Calculated properties

- Sn3Pb5S2Se2Te4 (P1): MACE-MPA-0 (machine-learned potential) enthalpy of formation -0.43 eV atom⁻¹
- R8 Ge(11-20) surface (R-3), H-passivated thin film, t = 12.5 Å: r2SCAN meta-GGA ionisation energy 4.52 eV
- NaCl-type SnTe, neutral Sn vacancy, tellurium-rich, 32 atoms/cell: optB88-vdW energy of formation 0.73 eV
- Cd3HgSTe2Se (Cm): r2SCAN meta-GGA calculated width of the largest electronic gap close to E_F 0.542 eV, calculated highest occupied to lowest unoccupied eigenvalue gap 0.542 eV
- α-Ge3N4, substitutional S on the N site (site 3 of 4), substitution level 1/16: DFT (PBE) calculated width of the largest electronic gap close to E_F 1.375 eV, calculated highest occupied to lowest unoccupied eigenvalue gap 0.153 eV
- 2H-VS2, two-dimensional crystal, N = 4 layers: PBE+D3(BJ) electronic density of states near the Fermi level (within about 0.2 eV) 0.398 states/eV per atom, spin polarisation near the Fermi level -28.33 %, max. atomic spin moment m_s 0.775 μB
- trigonal Al3PAs2(11-20) surface (P3m1), 7.9 Å slab: DFT (PBE) calculated minimum direct energy gap 1.424 eV
- monoclinic ZrO2 (P21/c), neutral O vacancy (3-fold site), 24-atom cell, Zr-rich: DFT-LDA (remark: doubtful: it includes the strain energy of another functional's geometry) energy of formation 1.01 eV
- HfZrO4 (I41/a): MACE-MPA-0 (machine-learned potential) average volume per atom 11.5 Å³/atom
- triclinic Sn3Se4S2 (P-1), two-dimensional crystal, N = 2 layers: HSE06@PBE ionisation energy 6.70 eV
- rhombohedral PbSnSTe(11-20) surface (R3m), 4.3 Å slab: DFT-LDA surface formation energy 0.30 J m⁻²
- hexagonal K3Sb: DFT-LDA (remark: doubtful: it includes the strain energy of another functional's geometry) enthalpy of formation -0.45 eV atom⁻¹; vs expt.: formation enthalpy = -188 kJ/mol (hexagonal DO18, 298 K)
- rhombohedral Pt2Cu3 (R-3m): PET-MAD-S 1.6 (machine-learned potential) Voigt–Reuss–Hill shear modulus 76.11 GPa, VRH Young's modulus 200.3 GPa, elastic stiffness constant C11 328.4 GPa, elastic stiffness constant C12 126.0 GPa, elastic stiffness constant C13 115.6 GPa, elastic stiffness constant C33 271.0 GPa
- trigonal PtNiTe2(10-10) surface (P-3m1), 7.2 Å slab: DFT (PBE) work function Φ 4.54 eV
- trigonal Ta2Nb2CN3 (P3m1), substitutional Bi on the Nb site (next to 6 N), dopant: Bi, 25%: revTPSS electronic density of states near the Fermi level (within about 0.4 eV) 0.412 states/eV per atom
- CoFe, (010) slab, ~10 Å thick ({110} of the parent cubic lattice): DFT-LDA electronic density of states near the Fermi level (within about 0.2 eV) 1.059 states/eV per atom, spin polarisation near the Fermi level -65.15 %, max. atomic spin moment m_s 2.774 μB
- trigonal ordered Hg0.25Mg0.75S0.5Se0.5(11-20) surface (P3m1), 10.4 Å slab: DFT-LDA calculated E_g 1.67 eV
- hexagonal ZrOs2 (P6_3/mmc), substitutional Sc on the Zr site, substitution level 1/12: r2SCAN meta-GGA electronic density of states near the Fermi level (within about 0.4 eV) 0.858 states/eV per atom
- BiScSTe2, two-dimensional crystal: LAK (remark: doubtful) ionisation energy 6.18 eV
- orthorhombic ordered In0.8Al0.2P0.2As0.8 (Imm2): r2SCAN meta-GGA electron band mass 0.05 m_0
- tetragonal Bi2O2Se (I4/mmm), neutral Se vacancy, 25-atom simulation cell: DFT (PBEsol) average outward breathing displacement of the defect's nearest neighbours 0.013 angstrom, maximum atomic displacement in the host lattice 0.035 angstrom
- monoclinic ZnGeN2(010) surface (P2_1/c), 9.6 Å slab: HSE06@PBE ionisation energy 6.82 eV
- tetragonal ordered GaAs0.2Sb0.8(100) surface (I-4), 14.3 Å slab: MACE-MPA-0 (machine-learned potential) surface formation energy 0.61 J m⁻²
- tetragonal Li2ScInO4(100) surface (I-4m2), 6.4 Å slab: HSE06 hybrid DFT CBM depth below vacuum 2.13 eV
- Al2PAs (R3m), (11-20) surface, 13.8 Å film: DFT-LDA CBM depth below vacuum 4.83 eV
- majindeite (Mg2Mo3O8), substitutional P on the O site (next to 1 Mg and 3 Mo), substitution level 1/16: r2SCAN meta-GGA (remark: doubtful: the cell's symmetry or starting geometry may have kept it from a lower structure) electronic density of states near the Fermi level (within about 0.4 eV) 0.227 states/eV per atom
- orthorhombic TaTiSi2(010) surface (Pmc2_1), 10.0 Å slab: r2SCAN+SOC total density of states (TDOS) at E_F 0.393 states/eV per atom
- tetragonal B2SbAs (P-4m2): r2SCAN+D3(BJ) bulk modulus B 123 GPa
- orthorhombic Ca2SnO4 (Pbam): DFT (PBE) calculated E_g 2.71 eV; vs expt.: band gap = 5.05 eV
- Lu2Pd2In, (100) film, about 8 Å thick (on the ordered crystal's own axes): r2SCAN meta-GGA (remark: doubtful) electronic density of states near the Fermi level (within about 0.2 eV) 0.586 states/eV per atom
- In (Fm-3m), (110) surface, 6.8 Å film: DFT (PBE) mean nearest-neighbor separation 3.267 angstrom, slab thickness between the outermost nuclei 4.808 angstrom, shortest interatomic contact 3.267 angstrom
- CuSnO2 (P4mm): rev-vdW-DF2 average volume per atom 16.0 Å³/atom